DFT results

## O2 V1, (100) thin film, about 11 Å thick, with S for the outermost O
vdW-DF-C09 results
net magnetic moment: 0.3 μB/atom

## Ge1 Te1, 2D slab
LDA results
electron affinity: 3.6 eV

## N1 W1(10$\bar{1}$0) slab [P6$_{3}$mc], 10.0 Å film
r2SCAN results
remark: doubtful: the cells may differ in a second way, such as a distortion that only some of them made, so their differences needn't come from the stated change
density of states within about 0.4 eV of the Fermi level: 0.563 states/eV per atom

## CrB-type CaSi(100) slab, 6.7 Å film
r2SCAN results
density of states within about 0.2 eV of the Fermi level: 0.738 states/eV per atom